Q: What does PBEsol give for Mn5Pd (P-62m)?
A: The N(E) within ~0.2 eV of E_F is 1.338 states/eV per atom, the shear modulus (VRH average) is 117.4 GPa, the E_Hill is 310.7 GPa, the elastic stiffness c11 is 427.1 GPa, the elastic stiffness c12 is 253.7 GPa and the elastic stiffness c13 is 184.1 GPa.

Task: estimate the PBEsol result for Rb2N2F (C2/m) (sheared by +1.2% between the [001] and [010] axes).
Answer: N(E) within ~0.2 eV of E_F 0.477 states/eV per atom, elastic strain energy 0.120 meV atom⁻¹ and shear stress σ_s 0.152 GPa